According to r²SCAN + Boltzmann transport with a constant relaxation time, maslovite (BiPtTe) (structure optimized with r2SCAN) (remark: this method missed its lab check on Hall coefficients for a constant mean free path; without dispersion, so weakly bound layers or chains may lie too far apart; the mean Hall coefficient's sign depends on the scattering that is assumed) has a low-field Hall coefficient R$_{0}$ at T = 295 K of -2.42 ×10⁻¹⁰ m³/C.
According to hybrid DFT (HSE06), Ge$_\text{Si}$–H$_\text{i}$ in diamond cubic Si (Fd$\bar{3}$m) (spin magnetic moments of 1 and 0 μB in charge states 0 and -1, respectively, metastable in charge state 0) (remark: one charge is never the lowest (negative U)) has a mass-weighted lattice relaxation ΔQ between the 0 and -1 charge states of 1.83 amu^½ Å and a largest atomic displacement between the 0 and -1 charge states of 0.22 angstrom.
At the ωB97M-V//r²SCAN+rVV10 level, the reaction O-[C3H9Si]* + HfCp(OMe)3 → O-Hf(C5H5)(OMe)2* + [C3H9Si]OMe (HfCp(OMe)3 = (cyclopentadienyl)trimethoxohafnium) at a full inhibitor layer of (dimethylamino)trimethylsilane (bound by SiMe3(NMe2) + H* → SiC3H9* + C2H7N; 2.8 per nm²), less one molecule per cell, on non-crystalline SiO$_{2}$ with 4.1 surface OH groups per square nanometer (surface cell area 1.45 nm²) (remark: not checked against measurements; one patch of a glass that a learned potential made; the separated products may be too high; the slab has a lower form) shows a ΔE, separated reactants → separated products of -0.22 eV.
According to r²SCAN-D4/SMD//B3LYP-D4, the aqueous cleavage of the B-N bond of B(OH)2-NHBH2 (a cluster model of boron nitride) by F⁻ (plus 3 explicit H2O, etchant conc. 1 M, proceeding associatively) (remark: this method missed its lab check) has a free energy of activation ΔG$_{act}$ (25 °C, max. rise from reactants or any prior minimum) of 102.2 kJ mol⁻¹ and a log10 of the reaction rate per bond in 1/s from the Eyring equation at 25 °C with 1 M etchant of -5.1.
At the r²SCAN+rVV10 on r²SCAN geometries level, amorphous SiO$_{2}$ with one added Bi atom (charge state 0, averaged over the lowest-energy site in each cell) (remark: not checked against measurements; a learned potential made the glass) shows a formation energy in the Bi-rich limit (bulk Bi reference) of 2.20 eV and a solution energy referenced to the isolated Bi atom of -0.35 eV.
According to LAK on r²SCAN geometries, an O atom (bonded to 4 In; 2.97 Å from the defect) at interstitial H (charge +1; as a hydroxyl; nearest metals Zn at 2.5 Å, In at 2.6 Å, Ga at 2.6 Å, In at 3.3 Å and Ga at 3.4 Å) in amorphous In-Ga-Zn-O (In:Ga:Zn = 4:2:3) (remark: such values missed their lab check; a learned potential made the glass; includes a lasting rearrangement of the glass) has a ¹⁷O C_Q of 2.33 MHz.
At the HSE06 ΔSCF on r²SCAN+rVV10 geometries level, a surface O atom (bonded to Hf, and to Mo of the adsorbate; level with the adsorbate-free surface's top heavy atom) beside the adsorbed product of the step O-H* + MoO2Cl2 → O-MoO2Cl* + HCl on amorphous HfO2 with 6.7 OH per nm² (coverage 0.84 per nm²) (remark: its lab check passed, but had no case like this; one small patch, and a learned potential made the glass; the product may have lower forms) shows an O 1s binding energy (referenced to the vacuum level of the adsorbate-free surface, calibrated to one measured line) of 535.57 eV and an O 1s core-level shift with respect to the substrate line of 1.22 eV.
At the rev-vdW-DF2 level, the reaction SiClOC(CH3)(CHC(CH3)(O))* → SiOC(CH3)(CHC(CH3)(O))* + Cl* on Ni/Si-terminated NiSi(010) (axes b < a < c) (remark: this method missed its lab check) shows an activation energy (E$_{a}$) relative to the adsorbed reactant state of 0.75 eV.
According to optB88-vdW//rev-vdW-DF2, the reaction Ru(tmm)* → Ru* + tmm* on Ru(10-11) (tmm: trimethylenemethane) (remark: this method puts whole depositions too far uphill) has an energy of reaction with all species adsorbed separately of -0.09 eV.
At the r²SCAN+rVV10//rev-vdW-DF2 level, SiH$_{3}$N(CH$_{3}$)$_{2}$(ads) on Si-terminated t-MoSi$_{2}$(112) with preadsorbed Si (16.9 nm⁻²) (supercell area of 1.24 nm²) (remark: the same calculation in rev-vdW-DF2 missed its lab check on clean surfaces; the surface itself rearranges; the layer has a lower arrangement that the search missed) shows an adsorption energy ΔE$_{ads}$ (exothermic negative) of -1.26 eV and a change in adsorption energy relative to the clean surface (positive = weaker binding) of 0.12 eV.
According to TASK, oxygen vacancy with incorporated sulfur near the interface between amorphous Al$_{2}$O$_{3}$ and the amorphous InGaZn$_{4}$O$_{7}$ beneath it (at a depth of 0.2 Å in amorphous Al$_{2}$O$_{3}$ from interface 1) (remark: one site in one model; the glass itself may hold the carrier; the same calculation in HSE06 missed its lab check) has a +2/0 CTL referenced to the VBM of amorphous InGaZn$_{4}$O$_{7}$ of 0.42 eV.
At the RPBE//rev-vdW-DF2 level, CH$_{3}$CNH* on Rh(111) (remark: the same calculation in rev-vdW-DF2 missed its lab check) shows a formation energy w.r.t. CH$_{4}$(g) + NH$_{3}$(g) + H$_{2}$(g) of 2.46 eV.
At the r²SCAN+rVV10 level, cubic zinc-blende Al$_{0.83}$Sc$_{0.17}$N with 12.5% of the cations substituted by Y (stress-free, Al$_{34}$Sc$_{8}$Y$_{6}$N$_{48}$ SQS supercell, one configuration) (remark: not checked against measurements) shows a lattice parameter a of 4.556 angstrom.
At the ωB97M-V//ωB97X-D3(BJ) level, gaseous As(SH)2 (name: bis(sulfanyl)arsenic) shows an As 4p character of the vertically ionized orbital of 67 %, a S 3p character of the vertically ionized orbital of 32 % and a r$_{rms}$ of the orbital vacated on vertical ionisation of 1.9 angstrom.
According to r²SCAN with spin–orbit coupling, YNiGa (Pnma) (relaxed using the r2SCAN functional, b the shortest axis and c the longest) has a ballistic conductance per unit area across the (111) plane of 0.501 ×10¹⁵ S/m².
According to hybrid DFT (HSE06), an O atom (bonded to 2 Si at 1.62 to 1.82 Å and 1 La at 2.48 Å; 0.4 Å into the amorphous SiO2 from the SiO2/HfO2 interface nearest the channel's lower face) in a stack of La-doped HfO$_{2}$/SiO$_{2}$/Si(001) (remark: one small model of the interface) has a ground-state O partial charge from intrinsic atomic orbitals of -0.87 e.